Computed values

cubic La6Al2O in Fm-3m, No. 225, neutral Al vacancy, 36-atom cell, μi = μi(pure element) | MACE-MPA-0 (machine-learned potential) | energy of formation 1.98 eV
tetragonal Ti5In2Sb in I4/mmm, No. 139, neutral antisite Sb on the Ti sublattice (next to 4 Sb and 8 Ti), 32-atom cell, μi = μi(pure element) | HSE (remark: doubtful: it includes the strain energy of another functional's geometry) | energy of formation 0.60 eV
tetragonal CsAgCl3 in I4/mmm, No. 139, neutral Cl vacancy (5-fold site), 40-atom cell, μi = μi(pure element) | DFT-LDA (remark: doubtful: it includes the strain energy of another functional's geometry) | energy of formation 1.21 eV
orthorhombic K2LiSb in Cmcm, No. 63, neutral Li vacancy, 32-atom cell, μi = μi(pure element) | PET-OMat-S (machine-learned potential) | energy of formation 1.27 eV
In5Ga3Se4S4 in P1, neutral S-on-Se antisite (site 3 of 4), 32-atom cell, from the pure elements | r²SCAN+D3(BJ)-ATM | energy of formation -0.26 eV
Ca2PdCuAl4 in Amm2, neutral Pd vacancy, 32-atom cell, from the pure elements | SevenNet-0 (machine-learned potential) | energy of formation 2.32 eV
trigonal Pb3Ga3Ge2SbO14 in P321, No. 150, neutral antisite Sb on the Ga sublattice, 46-atom cell, μi = μi(pure element) | DFT-LDA (remark: doubtful: it includes the strain energy of another functional's geometry) | energy of formation 2.43 eV
Sc4PdAu2Ga in R-3m, neutral Pd-on-Sc antisite (14-fold site), 32-atom cell, from the pure elements | HSE (remark: doubtful: it includes the strain energy of another functional's geometry) | energy of formation 0.10 eV
orthorhombic ordered GaAs0.75Sb0.25 in Pmm2, No. 25, neutral As vacancy (site 2 of 2), 32-atom cell, μi = μi(pure element) | MACE-MPA-0+D3(BJ) (machine-learned potential) | energy of formation 2.29 eV
orthorhombic Ni6In2SnSb in Pmm2, No. 25, neutral Ni vacancy (next to 2 In, 6 Ni, 2 Sb and 1 Sn), 30-atom cell, μi = μi(pure element) | r²SCAN | energy of formation -0.45 eV
trigonal GaAlPSb in P3m1, No. 156, neutral P vacancy (site 2 of 3), 48-atom cell, μi = μi(pure element) | PET-OMat-S (machine-learned potential) | energy of formation 2.56 eV
cubic CaAuAgIn in F-43m, No. 216, neutral antisite Ag on the In sublattice, 32-atom cell, μi = μi(pure element) | optPBE-vdW (remark: doubtful: it includes the strain energy of another functional's geometry) | energy of formation 0.26 eV
hexagonal YRh3Cu2 in P6/mmm, No. 191, neutral Y vacancy, 36-atom cell, μi = μi(pure element) | SevenNet-l3i5 (machine-learned potential) | energy of formation 4.99 eV
tetragonal La2MnIr3Si4 in P-4m2, No. 115, neutral Si vacancy (site 2 of 3), 30-atom cell, μi = μi(pure element) | PET-OMat-S (machine-learned potential) | energy of formation 1.99 eV
monoclinic ordered Sn0.5Ge0.5 in Cm, No. 8, neutral Li in an interstitial position, 36-site supercell, μ_Sn at the Sn-rich limit | GGA-PBEsol | energy of formation -0.42 eV
tetragonal VPd2Au2 in I4/mmm, No. 139, neutral antisite vanadium on the Au sublattice, 25-atom cell, μi = μi(pure element) | MACE-MPA-0 (machine-learned potential) | energy of formation 0.30 eV